{"compound": "interstitial B at the coincidence interface of RuAl(110) with O-terminated α-quartz SiO2(0001)", "system": "lowest-energy site, one solute atom per 1.26 nm², 10:6 surface unit cell match, twist angle 0°, SiO2 strain 1.1% and -1%", "method": "r2SCAN meta-GGA", "remark": "an idealized interface, with no sites tried inside the SiO2; the partner has distorted; a lower, rearranged form isn't counted; may not be fully relaxed; the host has moments that may be an artifact; the interface was relaxed in a higher electronic state", "shortest B-Ru distance from the solute [Å]": 1.91, "shortest B-Al distance from the solute [Å]": 2.54, "Bader charge of the B solute [e]": -0.28, "Voronoi volume of the B solute [Å³]": 15.2}